1. tetragonal HgCr2O4 (space group No. 141), -2% biaxial strain parallel to (100): GW (G0W0@r2SCAN) theoretical minimum direct energy gap 2.090 eV
2. orthorhombic Ca2HfS4 (space group No. 55): DFT-HSE06 theoretical minimum direct energy gap 2.352 eV
3. orthorhombic Cu2MgCl4 (space group No. 39), external pressure of 1.5 GPa: DFT-HSE06 theoretical minimum direct energy gap 2.995 eV
4. monoclinic Sn2ZnO2Cl2 (space group No. 12): TASK theoretical minimum direct energy gap 3.744 eV
5. Mg2GeSn3O6 (space group Cm): PBEsol+U theoretical minimum direct energy gap 1.788 eV
6. triclinic C6H14Fe2N4O4Se2 (space group No. 2): HSE06+D3 theoretical minimum direct energy gap 2.439 eV, hole effective mass (harmonic mean over directions) 2.470 m0
7. tetragonal P3Cl14Br (space group No. 87): HSE12s theoretical minimum direct energy gap 2.927 eV
8. CsAu2As (space group Cmcm): DFT-PBEsol theoretical minimum direct energy gap 0.982 eV
9. orthorhombic BaCaPb (space group No. 62): DFT-HSE06 theoretical minimum direct energy gap 0.681 eV
10. cubic ScB3N4 (space group No. 215): SG4 theoretical minimum direct energy gap 3.417 eV
11. In2Al3P5 (space group R3m): TPSS theoretical minimum direct energy gap 1.773 eV
12. triclinic Li2Ba7Pb2P12O40 (space group No. 2): DFT-r2SCAN theoretical minimum direct energy gap 5.278 eV
13. Sb2SO5 (space group Cm), at 5 GPa: DFT-HSE06 theoretical minimum direct energy gap 4.214 eV
14. tetragonal CuCdHgGaS4 (space group No. 82), constrained to the CuCdHgGaSe4 lattice: LMBJ theoretical minimum direct energy gap 0.373 eV
15. orthorhombic AuS2TaO7 (space group No. 63): vdW-DF2 theoretical minimum direct energy gap 1.388 eV
16. H8As2ClF (space group F-43m): DFT-HSE06 theoretical minimum direct energy gap 6.193 eV
17. Cu2B2S3Se (space group Pc), +3% uniaxial strain along [100]: DFT-r2SCAN theoretical minimum direct energy gap 1.907 eV
18. AgNCO (space group Cmcm): DFT-HSE06 theoretical minimum direct energy gap 3.470 eV
19. hexagonal CaGaAsO (space group No. 186), +1.5% shear deformation between [0001] and [1-100]: DFT (LDA) theoretical minimum direct energy gap 1.420 eV
20. monoclinic C6H8Cl2N2Pd (space group No. 13), +2% (010) biaxial strain, out-of-plane dimension fixed: DFT (LDA) theoretical minimum direct energy gap 1.264 eV
21. chloranil (C6Cl4O2), -0.75% biaxial strain parallel to (001): DSH theoretical minimum direct energy gap 4.399 eV
22. orthorhombic ordered Sr0.5Ca0.5Sc2O4 (space group No. 38), constrained to the SrCaY4O8 lattice: DFT-HSE06 theoretical minimum direct energy gap 4.717 eV
23. monoclinic ferrocene (C10H10Fe), external pressure of 1 GPa: HSE06+D3 theoretical minimum direct energy gap 4.845 eV
24. pyrochlore Bi2Sn2O7 (space group Fd-3m), -2% biaxial strain in the (110) plane: DD-r2SCANH theoretical minimum direct energy gap 4.612 eV